First-principles data

* Sn3PtTa2 (space group Pmma, no. 51): PBEsol total magnetic moment per atom 0.00 Bohr magnetons per atom
* MoZn2SrN4 (space group Pmn2_1, no. 31): PET-MAD, harmonic, on a structure that the potential relaxed and DFT didn't MLIP-predicted lowest ω_opt(Γ) (< 0 if imaginary) 94 1/cm, MLIP highest zone-center phonon frequency without the non-analytical correction 876 1/cm, minimum phonon frequency over cell-doubling q-points with a machine-learned interatomic potential (negative values denote imaginary frequencies) 60 1/cm, largest imaginary phonon frequency from a machine-learning potential (given as negative, 0 if none) 0 1/cm, highest phonon wavenumber calculated with a machine-learning force field 881 1/cm, ⟨ωph⟩ (ML potential) 349 1/cm
* rock-salt calcium telluride (100) surface: r2SCAN surface energy γ 0.35 J m⁻²
* TiSn2As4 (space group R-3m): r2SCAN+rVV10 volume per atom 21.5 Å^3/atom
* In3AsS6 (space group C2/c, no. 15): r2SCAN+rVV10 computed VBM–CBM gap 1.08 eV
* Ni3SrO6 (space group C2/m, no. 12): r2SCAN+U total magnetic moment per atom 0.00 Bohr magnetons per atom
* Fe9Hf2Th (10-12) surface (space group P6_3/mmc, no. 194): r2SCAN surface energy γ 2.42 J m⁻²
* FeIn2GaAlO6N (space group P63mc): r2SCAN+U total magnetic moment per atom 0.00 Bohr magnetons per atom